Simulation summary

compound & space group & functional & remark & result \\
\hline
monoclinic potassium protactinium tin sulfide K$_3$PaSn$_2$S$_6$ & C2/m, No. 12 & HSE06 & - & calculated least direct gap 2.17 eV; calculated band gap with spin-orbit coupling 1.96 eV; calculated least direct gap with spin-orbit coupling 2.06 eV \\
Li3Ho2ErSe6 & C2/m & HSE06 & 4f levels left out & calculated least direct gap 3.00 eV \\
monoclinic chromium vanadium selenide CrVSe$_3$ & P2$_1$/m, No. 11 & HSE06 & - & calculated least direct gap 1.02 eV \\
monoclinic Cs$_3$Ge$_2$O$_7$Tl & C2/c, No. 15 & r²SCAN & - & calculated least direct gap 2.31 eV; calculated band gap with spin-orbit coupling 2.32 eV \\
cubic Li$_3$PSe$_4$ & P$\bar{4}$3m, No. 215 & HSE06 & - & calculated least direct gap 3.10 eV; calculated band gap with spin-orbit coupling 2.98 eV \\
orthorhombic rubidium lithium chloride Rb$_2$LiCl$_3$ & Cmcm, No. 63 & HSE06 & - & calculated least direct gap 6.58 eV; calculated band gap with spin-orbit coupling 6.56 eV \\
cubic perovskite CsF$_3$Mg & - & HSE06 & - & calculated least direct gap 9.09 eV; calculated band gap with spin-orbit coupling 8.90 eV; calculated least direct gap with spin-orbit coupling 8.90 eV \\
monoclinic sodium cerium indium selenide Na$_2$CeInSe$_4$ & P2/m, No. 10 & HSE06 & - & calculated least direct gap 1.43 eV \\
tetragonal magnesium tin phosphide MgSnP$_2$ & I$\bar{4}$2d, No. 122 & GW (G₀W₀@r2SCAN) & - & calculated least direct gap 2.29 eV; quasiparticle weight at valence top 0.75; quasiparticle weight at conduction bottom 0.78; calculated band gap with spin-orbit coupling 2.28 eV; calculated least direct gap with spin-orbit coupling 2.28 eV \\
triclinic O$_{14}$P$_4$Rh$_2$Sr & P$\bar{1}$, No. 2 & HSE06 & - & calculated least direct gap 3.54 eV; calculated band gap with spin-orbit coupling 3.46 eV \\
monoclinic C$_{13}$H$_{10}$N$_4$S & C2/c, No. 15 & HSE06 & - & calculated least direct gap 2.25 eV; calculated band gap with spin-orbit coupling 2.25 eV \\
triclinic copper cobalt oxide Cu$_2$Co$_3$O$_8$ & P$\bar{1}$, No. 2 & r2SCAN+U & - & calculated least direct gap 0.27 eV \\
tetragonal potassium plutonium selenide KPuSe$_4$ & P4/nbm, No. 125 & HSE06 & - & calculated least direct gap 1.80 eV \\
monoclinic barium manganese tantalum oxide Ba$_3$Mn$_2$TaO$_9$ & C2/m, No. 12 & HSE06 & - & calculated least direct gap 1.78 eV; calculated band gap with spin-orbit coupling 1.76 eV \\
tetragonal francium copper fluoride FrCuF$_3$ & I4/mcm, No. 140 & HSE06 & - & calculated least direct gap 4.96 eV; calculated band gap with spin-orbit coupling 4.95 eV \\
rhombohedral thallium niobium fluoride TlNbF$_6$ & R$\bar{3}$, No. 148 & r²SCAN & - & calculated least direct gap 4.54 eV; calculated band gap with spin-orbit coupling 4.48 eV \\
C14H15N3O4S & P-1 & HSE06 & - & calculated least direct gap 2.79 eV; calculated band gap with spin-orbit coupling 2.79 eV \\
orthorhombic AlBa$_4$O$_8$Sb & Cmmm, No. 65 & HSE06 & - & calculated least direct gap 4.49 eV; calculated band gap with spin-orbit coupling 4.43 eV; calculated least direct gap with spin-orbit coupling 4.49 eV \\
spinel S$_4$Y$_2$Zn & - & r²SCAN & - & calculated least direct gap 1.09 eV \\
rhombohedral rubidium dysprosium oxide RbDyO$_2$ & R$\bar{3}$m, No. 166 & HSE06 & 4f levels left out & calculated least direct gap 5.26 eV \\
Sr2CaMnO6 & Pm & HSE06 & - & calculated least direct gap 0.41 eV \\
In2HfBr6 & R-3 & r2SCAN+rVV10 & - & calculated least direct gap 2.98 eV; calculated band gap with spin-orbit coupling 2.69 eV \\
orthorhombic strontium zinc manganese selenide SrZnMnSe$_3$ & Cmcm, No. 63 & HSE06 & - & calculated least direct gap 2.63 eV \\
Rb2PaI2Cl4 & I4/mmm & HSE06 & - & calculated least direct gap 3.35 eV \\